Simulation summary

Crystal	Space group	System	Method	Remark	Result
Mo(cht)(CO)₂* on a-Si₃N₄ (4.3 NH₂ and 4.3 NH per nm²), formed via Mo(cht)(CO)₃ → Mo(cht)(CO)₂* + CO	-	reaction Mo(cht)(CO)2* + H2 → Mo(cht)(CO)2(H2) (which leaves the surface), 1.16 nm² periodic slab, gas held at 10 Pa	transition-state theory on r2SCAN+rVV10	not checked against measurements; its edge-sharing tetrahedra may be unusually reactive; one patch of a glass that a learned potential made; the slab has a lower form	Arrhenius activation energy of desorption of the gaseous product (250 °C) 0.53 eV; log10 of the prefactor of desorption of the gaseous product in s⁻¹ (250 °C) 17.5; log10 of the rate constant of desorption of the gaseous product in s⁻¹ (250 °C) 12.4
single Sn adatom on the Co(0001) surface	-	-	transition-state theory on RPBE	the same calculation in r2SCAN+rVV10 missed its lab check on barriers; only a scale, as the barrier is under 3 kT	rate per path of hopping in the easiest direction (25 °C) 3.1e+11 s⁻¹; rate per path of hopping in the easiest direction (100 °C) 3.8e+11 s⁻¹; rate per path of hopping in the easiest direction (250 °C) 4.6e+11 s⁻¹; rate per path of hopping in the easiest direction (400 °C) 5.2e+11 s⁻¹
atomic N adsorbed on Si-terminated CoSi2(111)	-	-	rev-vdW-DF2	the surface itself rearranges	shortest bond from adsorbate N to surface Si 1.71 Å; shortest bond from adsorbate N to surface Co 1.86 Å
a-SiO₂ slab with 4.1 surface OH per nm²	-	reaction Mo(CO)6 → Mo(CO)5* + CO at a full inhibitor layer of butylphosphonic acid (bound by BuPO3H2 + OH* → PC4H10O3* + H2O; 3.4 per nm²), 1.45 nm² periodic slab, gas held at 10 Pa	transition-state theory on optB88-vdW//r2SCAN+rVV10	not checked against measurements; from a constrained structure, not a true saddle; one patch of a glass that a learned potential made; the slab has a lower form; with estimated vibrations	log10 of the net rate per site in s⁻¹, ignoring competing reactions (150 °C) -18.8; log10 of the net rate per site in s⁻¹, ignoring competing reactions (250 °C) -15.3; log10 of the net rate per site in s⁻¹, ignoring competing reactions (350 °C) -12.9
the reaction cyclo[C(CH(CH3)2)CH2CH2CH(CH3)CHCH]* → cyclo[C(CH(CH3)2)CH2CH2C(CH3)CHCH]* + H* on Ru(10-15)	-	-	optB88-vdW//rev-vdW-DF2	the same calculation in rev-vdW-DF2 missed its lab check	activation barrier from the adsorbed reactant 0.32 eV
monoclinic hafnium oxide	P2₁/c, no. 14	Fe_Hf defect, charge +2, spin 3, about C1 symmetry, nucleus: O with 1 Fe at 2.21 Å and 2 Hf at 2.22 to 2.26 Å, 2.21 Å from the atom with the most spin	r2SCAN on HSE06 geometries	a lower, rearranged state exists; in a test radical the isotropic part was over 25% off the all-electron value	isotropic ¹⁷O hyperfine coupling a -25.7 MHz; axial ¹⁷O hyperfine coupling b (A∥ = a + 2b) -18.0 MHz
gaseous TeMe(NHMe)	-	name: methyl(methylamido)tellurium	ωB97M-V//ωB97X-D3(BJ)	not checked against measurements; spin-contaminated; the ion is at best metastable	anion vertical detachment energy 1.25 eV
pristine W(110)	-	1,3-diisopropylimidazol-2-ylidene adsorbed, 1.13 nm² periodic slab, gas held at 10 Pa	transition-state theory on r2SCAN+rVV10	-	log10 of the equilibrium fractional coverage by the intact molecule, ignoring reactions (250 °C) 0.0
Rh(111) with 9.1 F per nm² on its terrace	-	etch step *RhF + *F → RhF2(g) (the Rh is an adatom, and takes F from the terrace), 0.99 nm² cell	rev-vdW-DF2//r2SCAN+rVV10	not checked against measurements; its electronic state is in doubt; r2SCAN+rVV10's magnetism here may be an artefact; the open-shell product is less sure	desorption energy of the gaseous product 2.29 eV; desorption energy of the gaseous product (from its lowest adsorbed form found) 2.52 eV
the Si adatom on Si-terminated C40 NbSi2(10-10)	-	top atoms shifted to the lowest form found in the cut's own cell	r2SCAN	not checked against measurements	effective formation energy (against the bulk, stoichiometric crystal at 300 °C) 0.19 eV
charge-compensated Mo-doped monoclinic ZrO₂ (P21/c) with Mo on 6.25% of the metal sites and metal vacancies on 3.12% of the metal sites	-	fully relaxed Zr₂₉Mo₂O₆₄ supercell, one special quasi-random structure	PBEsol	not checked against measurements	shortest edge of the pseudocubic cell 5.118 Å; middle edge of the pseudocubic cell 5.204 Å; longest edge of the pseudocubic cell 5.264 Å
amorphous InGaZnO₄ generated with a cooling rate of 270 K/ps	-	O atom (bonded to 1 In and 2 Ga; 2.72 Å from the defect) at interstitial H (charge -1; as H on metal; nearest metals Ga at 1.6 Å, Zn at 3.0 Å, In at 3.0 Å, Zn at 3.1 Å and Ga at 3.2 Å)	LAK on r2SCAN geometries	such values missed their lab check; a learned potential made the glass; usually not the lowest form at this charge; includes a lasting rearrangement of the glass	quadrupole coupling C_Q of ¹⁷O 4.74 MHz
amorphous In-Ga-Zn oxide (In:Ga:Zn = 2:1:1)	-	O atom (bonded to 3 In; 3.80 Å from the defect) at an O vacancy holding two H (charge +2; as one H on metal and a hydroxyl; the missing O was bonded to 2 In and 2 Zn; nearest metals Zn at 1.9 Å, In at 2.2 Å, In at 2.2 Å, Zn at 2.6 Å and Zn at 3.5 Å)	LAK on r2SCAN geometries	such values missed their lab check; a learned potential made the glass	quadrupole coupling C_Q of ¹⁷O 4.14 MHz
gas-phase reaction Al(CH3)2Cl → Al(CH2)Cl + CH4	-	-	CCSD(T)//PBE0-D3(BJ)	the same calculation in ωB97M-V missed its lab check on main-group barriers	activation enthalpy at 298 K (one step) 337.3 kJ/mol
Pt2Si	I4/mmm	Si vacancy	r2SCAN	this method missed its lab check on diffusion in compounds	effective formation energy (stoichiometric crystal at 300 °C) 1.16 eV
complex of one oxygen vacancy and 2 hydrogen atoms near the a-SiO₂/a-InGaZnO₄ interface	-	depth in a-InGaZnO₄ = 1.3 Å, relative to interface 1	HSE06	one site in one model	net spin moment (charge state +2) 0.00 μB
HfSiO4	I41/amd	vacancy of O next to a vacancy of O, charge +1, spin 1/2, about C2v symmetry	r2SCAN on HSE06 geometries	-	net spin on all the Hf atoms 0.30 electrons; net spin on all the O atoms 0.29 electrons; net spin on all the Si atoms 0.41 electrons
gaseous SiHF2	-	name: difluorosilyl radical	ωB97M-V//ωB97X-D3(BJ)	-	Si 3p share of the extra electron's orbital in the relaxed anion 47 %; Si 3s share of the extra electron's orbital in the relaxed anion 26 %; H 1s share of the extra electron's orbital in the relaxed anion 12 %; F 2p share of the extra electron's orbital in the relaxed anion 11 %; root-mean-square radius of the extra electron's orbital in the relaxed anion 1.7 Å
tetragonal BaTiO3	P4mm	S on O's site, on the 1b site with 2 Ti neighbours at a mean 2.05 Å	HSE06	the perfect host is probably unstable at 0 K; the host's gap is unsure	transition level above valence band (+2/0) 1.35 eV; transition level below conduction band (+2/0) 2.02 eV
gaseous SbO2Br⁻	-	doublet, anion of: bromodioxoantimony	ωB97X-D3(BJ)	-	zero-point energy 0.139 eV
the first transition state in the aqueous cleavage of the Si-O bond of Si(OH)2F-OH by H3PO4	-	3 further explicit waters, etchant at 1 mol/L, associative path; at this point: Si-O forms	ωB97M-V/SMD//B3LYP-D4	-	Si-O Wiberg bond order (bond to the leaving group) 0.74; intrinsic atomic orbital charge on the central Si 1.95 e; intrinsic atomic orbital charge on the leaving O -0.92 e; Si-O Wiberg bond order (forming bond) 0.24
H/Si(111), coverage 2.6 H nm⁻², adsorbed on the clean 2×2 adatom/rest-atom reconstruction	-	removal of one surface atom as SiH2(g), 1.53 nm² supercell	RPBE//r2SCAN+rVV10	not checked against measurements; a rebuilt layer, which a real surface needn't reach; an upper bound	removal energy (at the easiest site found, with any ligands taken from the surface) 4.81 eV
gas-phase reaction Al(CH2CHCH2)(C2H5)2 → AlH(CH2CHCH2)(C2H5) + C2H4	-	-	CCSD(T)//PBE0-D3(BJ)	the same calculation in ωB97M-V missed its lab check on main-group barriers; a bond opens before this saddle, over an unknown barrier	activation enthalpy at 298 K (one step) 133.6 kJ/mol
h-BN (monolayer, free-standing), defect: Ag_B	-	-	r2SCAN+rVV10	the conduction band edge is a weakly bound state; such values missed their lab check	transition level below conduction band (0/-1) 2.40 eV; transition level below conduction band (-1/-2) -0.13 eV